DFT results

When a 4-layer stack of H-MoTe2 in AbA CaC AbA BcB stacking (sites lettered from the bottom, anions in capitals) is calculated with rev-vdW-DF2 with spin-orbit coupling (remark: not checked against measurements), the ΔV (electrostatic potential averaged over atomic sites, layer 2 − layer 1, counted from the bottom) is 62.2 mV, the ΔV (electrostatic potential averaged over atomic sites, layer 3 − layer 2, counted from the bottom) is -56.1 mV and the ΔV (electrostatic potential averaged over atomic sites, layer 4 − layer 3, counted from the bottom) is -65.3 mV.

We ran rev-vdW-DF2 with spin-orbit coupling on a 4-layer stack of BN in Ab Bc Ab Bc stacking (sites lettered from the bottom, anions in capitals) (remark: not checked against measurements) and found that its ΔV (electrostatic potential averaged over atomic sites, layer 2 − layer 1, counted from the bottom) is 156.9 mV, its ΔV (electrostatic potential averaged over atomic sites, layer 3 − layer 2, counted from the bottom) is -130.2 mV and its ΔV (electrostatic potential averaged over atomic sites, layer 4 − layer 3, counted from the bottom) is 102.9 mV.

When a 5-layer stack of WSe2 in AbA BcB CbC BcB CbC stacking (sites lettered from the bottom, anions in capitals) is calculated with rev-vdW-DF2 with spin-orbit coupling (remark: not checked against measurements), the ΔV (electrostatic potential averaged over atomic sites, layer 2 − layer 1, counted from the bottom) is -41.7 mV, the ΔV (electrostatic potential averaged over atomic sites, layer 3 − layer 2, counted from the bottom) is -1.3 mV, the ΔV (electrostatic potential averaged over atomic sites, layer 4 − layer 3, counted from the bottom) is -0.1 mV and the ΔV (electrostatic potential averaged over atomic sites, layer 5 − layer 4, counted from the bottom) is -9.3 mV.

We ran HSE06 on r2SCAN+rVV10 geometries on 4 ML MoS2 with layer sequence (AbA)(BcB)(CaC)(AbA) (sites lettered from the bottom, anions in capitals) (remark: not checked against measurements) and found that its ΔV (electrostatic potential averaged over atomic sites, layer 2 − layer 1, counted from the bottom) is -43.3 mV, its ΔV (electrostatic potential averaged over atomic sites, layer 3 − layer 2, counted from the bottom) is -51.4 mV and its ΔV (electrostatic potential averaged over atomic sites, layer 4 − layer 3, counted from the bottom) is -57.1 mV.

When a 3-layer stack of WS2 in AbA CaC AcA stacking (sites lettered from the bottom, anions in capitals) is calculated with optB86b-vdW (remark: not checked against measurements), the ΔV (electrostatic potential averaged over atomic sites, layer 2 − layer 1, counted from the bottom) is 63.3 mV and the ΔV (electrostatic potential averaged over atomic sites, layer 3 − layer 2, counted from the bottom) is -7.2 mV.

When a 3-layer stack of InSe in AbbA BccB CaaC stacking (sites lettered from the bottom, anions in capitals) is calculated with rev-vdW-DF2 (remark: not checked against measurements), the ΔV (electrostatic potential averaged over atomic sites, layer 2 − layer 1, counted from the bottom) is 10.4 mV and the ΔV (electrostatic potential averaged over atomic sites, layer 3 − layer 2, counted from the bottom) is -26.5 mV.